At the PBEsol level, the (11-20) rhombohedral B2NP surface (space group R3m, rhombohedral) (4.3 Å thick layer) shows a work function φ of 5.50 eV.
According to revPBE, the (010) surface of ZrTiSi2 (space group P21/m) (7.3 Å film) has a work function φ of 3.58 eV.
According to BLYP, the (100) surface of Sr2CuO3 (space group Immm) (3.6 Å film) has a work function φ of 0.28 eV.
At the PBEsol level, the (001) surface of RuNiGe2 (space group P21) (14.2 Å film) shows a work function φ of 4.56 eV.
According to r²SCAN, the (11-20) surface of SiC3 (space group R3m) (7.1 Å film) has a work function φ of 5.09 eV.
At the PBEsol level, a (111) film of Au (about 12 Å thick) shows a work function φ of 5.30 eV.
At the PBE level, the (11-20) hexagonal MoNbB4 surface (space group P6/mmm, hexagonal) (7.7 Å thick layer) shows a work function φ of 5.09 eV.
According to PBE, the point defect W_Te^0 in a sheet of WSeTe (36 atoms/cell) (remark: doubtful) has a work function φ of 4.23 eV.
At the PBE level, a film, in (110) orientation, of AlTa (≈12-Å-thick layer, film plane {100} in the underlying cubic frame) shows a work function φ of 4.13 eV.
At the PW91 level, the (111) fcc Co surface (10.2 Å thick layer) shows a work function φ of 3.87 eV. When Co (fcc, Fm-3m) is measured, the work function is 5 eV.
At the PBE level, the (100) monoclinic NbAs2 surface (space group C2/m, monoclinic) (8.1 Å thick layer) shows a work function φ of 4.36 eV.
According to LDA, the (111) fluorite-type NiSi2 surface (9.4 Å thick layer) has a work function φ of 4.72 eV. In the lab, NiSi2 (Fm-3m) shows a work function of 5.03 eV.